Calculated properties

lanthanum ruthenium indium boride LaRu$_{2}$In$_{2}$B (space group P4/mmm) by DFT-PBEsol → bulk modulus K 136 GPa
Nb-Co compound Nb$_{2}$Co (space group I4/mcm), (110) in-plane biaxial strain of +3%, no out-of-plane cell relaxation by DFT-r2SCAN → nearest-neighbor distance averaged over all atoms 2.625 Å, minimum first-shell coordination distance d$_{min}$ of Nb 2.627 Å, d$_{max}$ from Nb to its first coordination shell 3.308 Å
ScZrRh2 (space group P4/mmm) by HISS+SOC → calculated VBM–CBM gap 0.00 eV
copper indium aluminum selenide CuIn$_{4}$AlSe$_{8}$ (space group P$\bar{4}$2m) by PET-OMat-S (machine-learned potential) → formation energy from the elements -0.56 eV per atom